Computed values

## tetragonal LaB₂C₂ (P4/mbm), neutral carbon vacancy (VC), C-rich chemical potentials
DFT-r2SCAN results
formation energy: 2.95 eV

## Hf₂InC MAX phase, neutral indium vacancy (VIn), In-rich chemical potentials
DFT-r2SCAN results
formation energy: 3.03 eV

## M-Nb2O5 (I4/mmm), neutral O vacancy, site 8h at 0.07 0.07 0, O-rich
DFT-r2SCAN results
formation energy: 2.82 eV

## hexagonal LaGa₂ (P6/mmm), neutral gallium vacancy (VGa), Ga-rich chemical potentials
DFT-r2SCAN results
formation energy: 2.32 eV

## triclinic Y₂SiO₄(CO₃) (P-1), neutral oxygen vacancy (VO), O-rich chemical potentials, position 2i, (x, y, z) = (0.48, 0.35, 0.12)
DFT-r2SCAN results
formation energy: 4.92 eV

## Heusler Co₂MnGa (Fm-3m), neutral manganese vacancy (VMn), Mn-rich chemical potentials
DFT-r2SCAN results
remark: ends as Co on Mn's site beside a vacancy of Co
formation energy: 1.09 eV

## orthorhombic BaCu(CO₃)F₂ (Pbcm), neutral oxygen vacancy (VO), Wyckoff 4d, x = 0.12, y = 0.8, z = 0.25, oxygen-rich growth conditions
DFT-r2SCAN results
formation energy: 3.80 eV

## rhombohedral CdInPS (R3m), neutral phosphorus vacancy (VP), P-rich chemical potentials
r2SCAN+rVV10 results
formation energy: 3.00 eV